{"formula": "Sc4Se5S", "sg": "Pm", "xc": "LDA", "remark": "doubtful: it includes the strain energy of another functional's geometry", "energy of mixing from Sc2Se3 and Sc2S3 in the P21/m structure [meV/atom]": -0.492}
{"formula": "Sc2SeS2", "sg": "Pm, monoclinic", "xc": "LDA", "remark": "doubtful: it includes the strain energy of another functional's geometry", "energy of mixing from Sc2Se3 and Sc2S3 in the P21/m structure [meV/atom]": 4.512}